[r²SCAN+rVV10] amorphous Si3N4 with 4.3 NH2 and 4.3 NH per nm², bis(acetylacetonato)dioxomolybdenum adsorbed on a full inhibitor layer of acetic acid (bound by AcOH + NH2* → C2H3O2* + NH3; 4.3 per nm²), less one molecule per cell,, 1.16 nm² cell (remark: crowded by its periodic images; one patch of a glass that a learned potential made; the slab has a lower form): shortest distance from the molecule's O to the surface's H = 2.07 Å, height of the precursor's Mo above the undisturbed layer's top heavy atom = 0.1 Å, net Bader charge of the adsorbed molecule = -0.01 e